| Formula | Symmetry | Case | Theory | Remark | Result |
|---|---|---|---|---|---|
| corundum-type gallia | - | S substitutional on O (SO) | r2SCAN with HSE06 band edges | a further charge may be stable | most positive thermodynamically stable charge state 6 e; lowest thermodynamically stable charge state 0.00 e |
| pristine monoclinic HfO2(-111) | - | F atom (in F5W; bonded to W; 1.9 Å above the adsorbate-free surface's top heavy atom; one of 2 alike) of the adsorbed product of the step WF6 → WF5* + F*, coverage 0.76 per nm² | r2SCAN+rVV10 | the product may have lower forms | F-W bond distance 1.86 Å |
| indium gallium zinc oxide | P2/m | W-vacancy pair (WIn–VZn), Ga and Zn ordered in rows, charge 0, spin 1/2, on the In site with 6 O at a mean 2.19 Å, about C1 symmetry, nucleus: Zn with 5 O at 1.96 to 2.18 Å, 3.19 Å from the atom with the most spin | r2SCAN on HSE06 geometries | sensitive to the k-mesh | eQV_zz/h (⁶⁷Zn) 15.0 MHz; spin-up minus spin-down electron count in the atom's Voronoi cell 0.008 electrons |
| a-In–Ga–Zn–O with cation ratio In:Ga:Zn = 1:3:6 | - | O atom (bonded to 1 In and 2 Zn; 3.72 Å from the defect) at an O vacancy with one H 2.4 Å away (charge -1; as H on metal; the missing O was bonded to 2 In, 1 Ga and 1 Zn; the metals nearest to the vacant site are In at 1.7 Å, Ga at 1.9 Å, Zn at 2.3 Å, In at 2.6 Å and Zn at 3.4 Å) | DFT (r2SCAN) | such values missed their lab check; a learned potential made the glass; it may ionize in a larger cell; metals trap two of the electrons, and in HSE06 such forms are almost never as stable as charge +1 | ¹⁷O quadrupolar coupling constant C_Q 4.46 MHz; asymmetry parameter η of the electric field gradient tensor 0.83 |
| an intermediate of the gas-phase reaction Hf(CH3O)(MeCp)2(CH3) + SiH(NH2)3 → HfH(MeCp)2(CH3) + Si(NH2)3(OCH3) | - | singlet, with both the old and the new bonds; second reactant: a molecular model of a hydride on nitride; surface modeled: silicon nitride | r2SCAN-D4//ωB97X-D3(BJ) | not checked against measurements | enthalpy minus the summed enthalpies of the isolated reactants, all at 298 K 11.6 kJ mol⁻¹ |
| ordered Ga0.125Al0.875N | Cm | Pt substitutional on Ga (PtGa), an ordered alloy | DD-RSH-CAM | spin-orbit coupling matters here, and is left out; less sure for a partly filled d or f shell | (2-/-) defect level above the top of the valence band 4.19 eV; (2-/-) defect level below the bottom of the conduction band 1.80 eV; (3-/2-) defect level above the top of the valence band 4.88 eV; (3-/2-) defect level below the bottom of the conduction band 1.11 eV |
| fluorinated TiO2(101) (anatase) bearing 5.2 terminal F/nm² and 5.2 bridging F/nm² | - | etch step *TiF + *O + HF(g) + H2O(g) → *TiF-F + *O-H + H2O(g), where F is shared with Ti (HF splitting its H-F bond over TiF and O, with H2O as the proton's relay), at a site with one Ti that starts bonded to O at 1.86, O at 1.93, O at 1.93, O at 1.96, O at 2.00 and F at 1.98 Å, 1.16 nm² cell | rev-vdW-DF2//r2SCAN+rVV10 | not checked against measurements; the product is barely a minimum | energy change on forming the adsorbed products from the separated reactants -0.11 eV; desorption energy of the gas-phase product 0.71 eV |
| amorphous Al2O3 with a surface fluorine density of 7.2 nm⁻² | - | C atom (bonded to 3 H and Si; C-Si 1.85 Å) of intact adsorbed SiMe2(NMe2)2, coverage 0.90 per nm² | r2SCAN on r2SCAN+rVV10 geometries | one small patch, and a learned potential made the glass; the surface is metastable, as it has a lower form | Bader atomic charge q(C) in the electronic ground state -0.82 e; Bader charge of C with the core hole (hole charge included) -1.42 e; adsorbate's uptake of Bader electrons in response to core ionisation (overstates the charge transfer) 0.07 |